Simulation summary

1. gaseous B(SiCl3)Cl2⁻, doublet, anion of: dichloro(trichlorosilyl)borane: ωB97X-D3(BJ) distance between B and Si 1.905 Å, B–Cl distance (center to ligand) 1.807 Å, angle Cl-B-Cl 117 degrees, angle Cl-B-Si 121 degrees
2. gas-phase reaction ScF2 → ScF + F: a collision-limit estimate on r2SCAN-D4//PBE0-D3(BJ) (remark: not checked against measurements; a ground state's spin is unsure) upper limit of log10 k∞ (k∞ in s⁻¹) at 200 °C -55.2, upper limit of log10 k∞ (k∞ in s⁻¹) at 300 °C -42.9, upper limit of log10 k∞ (k∞ in s⁻¹) at 400 °C -34.2
3. β-Si3N4(0001) bearing 6.0 NH2 groups and 6.0 NH groups per nm², reaction N-H* + SiMe3(NMe2) → N-SiMe2(NMe2)* + CH4 (first ligand exchange), surface supercell of 1.50 nm²: ωB97M-V//r2SCAN+rVV10 (remark: r2SCAN+rVV10 missed its lab check on barriers) activation barrier relative to the adsorbed state 2.51 eV, saddle-point energy relative to the separated reactants 1.94 eV, Ea,rev (from adsorbed products) 3.12 eV, max(Ej − Ei) over all states i and later states j of the reaction path, including the desorbed state 2.51 eV
4. diamond cubic Si (Fd-3m), N on Si's site next to Se on Si's site, charge +1, C3v symmetry, local vibrational mode: the only one, 2-fold degenerate: DFT (r2SCAN) Δω_harm (¹⁴N → ¹⁵N at the defect N) -17.8 cm⁻¹
5. adatom of scandium on the L12 Al3Sc(100) surface terminated by both aluminum and scandium, unreconstructed, termination with the lowest surface energy: DFT (r2SCAN) (remark: not checked against measurements; uses lower magnetic states in which it wasn't relaxed) frequency factor from Vineyard theory 5.4 THz, saddle-point unstable-mode frequency (absolute value) 1.2 THz
6. bare GaN(10-10), surface Ga atom (bonded to 3 N, and to N of the adsorbate; level with the adsorbate-free surface's top heavy atom; Ga-N 1.92 to 1.95 Å, Ga-adsorbate N 2.02 Å; one of 2 alike) beside the adsorbed product of the step Hf(NMe2)4 → Hf(NMe2)3* + NMe2*, coverage 1.01 per nm²: PBEsol ΔSCF on r2SCAN+rVV10 geometries (remark: its lab check passed, but had no case like this; the product may have lower forms) Ga 2p3/2 core-level shift with respect to the substrate line 0.46 eV
7. an O vacancy near the interface of amorphous HfO2 on amorphous Al2O3, 0.3 Å into the amorphous Al2O3 from interface 2, at a site bonded to 1 Al + 2 Hf: HISS (remark: one site in one model; shallow levels aren't counted; the defect moves or rebonds away from this site; a lower structure may be missing) stable charge state at the VBM of amorphous HfO2 2 e, equilibrium defect charge in the n-type limit, EF = EC of amorphous HfO2 0.00 e
8. gaseous MoCl2(OEt), name: dichloro(ethoxo)molybdenum: CCSD(T)//ωB97X-D3(BJ) (remark: not checked against measurements) vertical ionization energy 8.46 eV, AIE 7.83 eV, vertical electron affinity (VEA) 0.97 eV, AEA 1.70 eV, vertical detachment energy (VDE) of the anion 2.63 eV